Simulation summary

Nd2MgTiO6 (No. 14)
functional: r2SCAN
CBM effective mass: 3.40 mₑ

Y5Ga2Bi2 (No. 64)
functional: r2SCAN+rVV10
Bi 6s orbital occupancy per atom: 1.6
DOS-weighted average of E − E_F over occupied Bi 6s states: -11.23 eV
Bi 6p orbital occupancy per atom: 3.8
DOS-weighted average of E − E_F over occupied Bi 6p states: -2.75 eV

LiSc5S8 (F-43m)
functional: r2SCAN
ΔH_f: -2.10 eV atom⁻¹

CuGa2 (I4/mcm)
functional: r2SCAN
volume-normalised absorption cross-section of a small spherical particle in water over 400–700 nm: 7.0 μm²/μm³
volume-normalised absorption cross-section of a small spherical particle in water over 700–1350 nm: 2.2 μm²/μm³

Rb4BeO3 (No. 2)
functional: r2SCAN shifted to the HSE06 gap
refractive index for 589 nm light polarised at an angle of 53° to the b-axis: 1.73
principal refractive index at 589 nm (axis inclined 12° to c): 1.74
real part of the refractive index at 589 nm with the electric field 28° off the a axis: 1.77

AmV2(P2O7)2 (P-1)
functional: HSE06
largest magnitude of the magnetisation integrated over one Am-centred atomic sphere: 6.13 μ_B
largest magnitude of the magnetisation integrated over one V-centred atomic sphere: 1.74 μ_B

K3SmNb2O8 (P-3m1)
functional: r2SCAN
ΔH_f: -2.81 eV atom⁻¹

Sr2IrSi2 (C2/m)
functional: r2SCAN
volume-normalised absorption cross-section of a small spherical particle in water over 400–700 nm: 18 μm²/μm³
volume-normalised absorption cross-section of a small spherical particle in water over 700–1350 nm: 6.7 μm²/μm³

AuIn5Se8 (No. 5)
functional: r2SCAN+rVV10
mean Bader basin volume V_Bader of Au: 27.2 Å3
mean Bader basin volume V_Bader of In: 21.0 Å3
mean Bader basin volume V_Bader of Se: 32.7 Å3

TiMo2Cr (No. 216)
functional: r2SCAN
interband ε_2 at 3 eV: 26
interband ε_2 at 5 eV: 15

Ba2SrNpS6 (No. 14)
functional: r2SCAN+rVV10 shifted to the HSE06 gap
long-wavelength limit of the optical refractive index n_∞: 2.53
electronic contribution to the dielectric constant: 6.39
refractive index at a wavelength of 589 nm: 3.11
birefringence in the long-wavelength limit: 0.030
birefringence value (Δn) at λ = 589 nm: 0.427
direct absorption edge (α = 1 μm⁻¹): 1.85 eV

TiAu4In (Pmmm)
functional: r2SCAN
magnitude of m_s(Ti) with SOC: 0.61 μ_B
net spin magnetic moment including spin–orbit interaction: 0.76 μB per formula unit